Computed values

Calculations on tetragonal Ce3PN5 (I4/mcm) with r2SCAN yield a VBM offset between the two spin channels of 1.19 eV and a width of the fully spin-polarized energy window above the CBM of 0.40 eV.
With r²SCAN+rVV10, we obtain for Tl4GeCl6 (Cc) an atomic volume of 29.7 A^3/atom.
With r2SCAN, we obtain for orthorhombic Hf2ZrCoCu2Al3 (Amm2) a single-crystal elastic constant C44 of 66.0 GPa, a single-crystal elastic constant C55 of 114 GPa and a single-crystal elastic constant C66 of 111 GPa.
Calculations on monoclinic Mg2Ag2Zn3 (C2/m) with r2SCAN yield a principal component of the electric field gradient at the magnesium site of -0.65 ×10²¹ V/m², an asymmetry parameter of the electric field gradient at Mg of 0.76, a magnitude of the Mg quadrupole coupling constant of 3.12 MHz, a highest nuclear quadrupole resonance frequency of magnesium of 0.858 MHz, a principal component of the electric field gradient at the silver site of 7.23 ×10²¹ V/m² and an asymmetry parameter of the electric field gradient at Ag of 0.24.